Computed values

Compound & System & Functional & Remark & Energy above the wurtzite phase [meV per formula unit] \\
\hline
NaCl-type AlN with 4.17% Ca and 2.08% V substitution on the cation sublattice & stress-free, one quasi-random Al45Ca2VN48 cell & GGA-PBEsol & the same calculation in r2SCAN+rVV10 missed its lab check & 206.9 \\
calcium- and oxygen-doped cubic rocksalt AlN (8.33% of cation sites and 8.33% of anion sites, respectively) & stress-free, one quasi-random Al44Ca4N44O4 cell & HSE06 on r2SCAN+rVV10 geometries & the same calculation in r2SCAN+rVV10 missed its lab check & 310.9 \\
zb-AlN:Mg,Sn with Mg on 12.5% and Sn on 12.5% of cation sites & stress-free, one quasi-random Al36Mg6Sn6N48 cell & GGA-PBEsol & not checked against measurements & 15.6 \\
cubic rocksalt (B1) Al$_{0.67}$Sc$_{0.33}$N doped with hafnium on 6.25% of the cation sites, charge-balanced by vacancies on 2.08% of the cation sites & stress-free, one quasi-random Al28Sc16Hf3N48 cell & HSE06 on r2SCAN+rVV10 geometries & the same calculation in r2SCAN+rVV10 missed its lab check & 64.6 \\